Calculated properties

With PET-MAD-S 1.6 (machine-learned potential), we obtain for Ba2SnBi2 (space group Cmc21) (remark: without LO-TO splitting) a highest Γ-point phonon frequency of 134 cm⁻¹.
With PET-OMAD-S (machine-learned potential), we obtain for Ta2Nb2C3 (space group R-3m) (remark: without LO-TO splitting) a highest Γ-point phonon frequency of 657 cm⁻¹.